First-principles data

When NbS$_2$Cl$_2$ (space group C2/m, no. 12) is calculated with r²SCAN, the magnetic moment is 0.00 μB/atom.

When NaLi$_3$(SO$_4$)$_2$ (space group C2, no. 5) is calculated with HSE06, the magnetic moment is 0.00 μB/atom.

When CsKCdO$_2$ (space group Pnma, no. 62) is calculated with r²SCAN, the magnetic moment is 0.00 μB/atom.

When Na2PtI6 (space group R3) is calculated with r2SCAN+rVV10, the magnetic moment is 0.00 μB/atom.

When RuOCl$_2$F (space group C2/m, no. 12) is calculated with r2SCAN+rVV10, the magnetic moment is 0.00 μB/atom.

We ran r²SCAN on AgNi$_2$Cl$_6$ (space group C2/m, no. 12) (remark: the magnetic order is undecided) and found that its magnetic moment is 0.00 μB/atom.

When Cs$_3$VO(CO$_3$)(O$_2$)$_2$ (space group Cm, no. 8) is calculated with r2SCAN+rVV10, the magnetic moment is 0.00 μB/atom.

We ran PBE on Lu$_6$MoSb$_2$ (space group P$\bar{6}$2m, no. 189) and found that its magnetic moment is 0.00 μB/atom.